DFT results

When Nb4AlGeC2 (P-6m2) is calculated with mBEEF, the volume is 14 Å³ per atom.